Simulation summary

At the rev-vdW-DF2 level, HBr adsorbed on the Si-terminated NbSi2(10-12) surface shows a Br–H bond length in the adsorbate of 1.47 angstrom.